DFT results

Cu4CdZnO8 (F-43m); r2SCAN; mean atomic volume: 11 Å^3/atom
AtO₆Si₃ (C2/m, no. 12); r2SCAN; mean atomic volume: 20 Å^3/atom
At₆LuNa₃ (C2/m, no. 12); r2SCAN; mean atomic volume: 42 Å^3/atom
La₅OSn₃ (P6₃/mcm, no. 193); r2SCAN+rVV10; mean atomic volume: 29 Å^3/atom